Simulation summary

Si (silicon) [Fd-3m, No. 227], ordered alloy with C on 1 of 8 Si sites, electrically neutral P-43m cell of Si7C, tensile test along [111], fully relaxed apart from the imposed strain
functional: HSE06 on r2SCAN geometries
remark: on a coarse k-mesh that may miss the band edges
bandgap between the highest occupied and lowest unoccupied states at the maximum of the r2SCAN stress–strain curve (zero if the guest species contributes free carriers): 0.00 eV